First-principles data

When a neutral Au-on-Pd antisite in PdAuIn4 (space group P4/mmm) (24-atom cell, from the pure elements) is calculated with r²SCAN, the E_form is 0.57 eV.
When a neutral fluorine vacancy defect (site 2 of 3) in AgF6Hg (space group P-1, triclinic) (pure-element reservoirs, 32-atom supercell) is calculated with r²SCAN (remark: doubtful: it includes the strain energy of another functional's geometry), the E_form is 1.00 eV.
We ran PBEsol on a neutral germanium vacancy defect (5-fold site) in AgCu4Ge3La2 (space group P-4m2, tetragonal) (pure-element reservoirs, 30-atom supercell) and found that its E_form is 1.79 eV.
When a neutral indium vacancy defect (site 2 of 3) in AlIn6Sb7 (space group Imm2, orthorhombic) (pure-element reservoirs, 28-atom supercell) is calculated with PET-OMat-S (machine-learned potential), the E_form is 2.22 eV.
When a neutral Ir vacancy (site 1 of 3) in Ir3PtGe4 (space group Pm) (32-atom cell, from the pure elements) is calculated with vdW-DF-C09 (remark: doubtful: it includes the strain energy of another functional's geometry), the E_form is 0.70 eV.
When a neutral Ag vacancy (14-fold site) in SrAg8Ga4 (space group C2/m) (26-atom cell, from the pure elements) is calculated with PBEsol, the E_form is 0.67 eV.
We ran rev-vdW-DF2 on a neutral platinum-on-aluminum antisite (next to 5 Al, 4 Ni and 4 Pt) in Al5Co2Ni2Pt (space group P4mm, tetragonal) (pure-element reservoirs, 40-atom supercell) (remark: doubtful: it includes the strain energy of another functional's geometry) and found that its E_form is 0.76 eV.
We ran HSE06 on a neutral P-on-Sb antisite in Sr4SbP2 (space group I-42d) (28-atom cell, from the pure elements) (remark: doubtful: it includes the strain energy of another functional's geometry) and found that its E_form is -0.11 eV.